According to mBJ, As4CsN3O6 (#191) (+3.6% shear, axes [1-100] and [11-20]) has an electron effective mass of 0.54 m_e.
According to MACE-MPA-0 (machine-learned potential), Hf2SSe (#164) has a formation energy per atom of -1.23 eV per atom.
At the SevenNet-0+D3(BJ) (machine-learned potential) level, AgCl6RbSi (#149) shows an elastic stiffness constant C44 of 8.56 GPa, a Poisson's ratio (Hill) of 0.391, a longitudinal wave velocity of the polycrystalline aggregate of 2.770 km/s, a polycrystalline transverse sound velocity of 1.171 km/s and a Debye temperature derived from elastic moduli of 129.2 K.
According to DFT (LDA), As2SO2 (C2) (+1.5% biaxial strain in the (001) plane) has an electron effective mass of 0.82 m_e.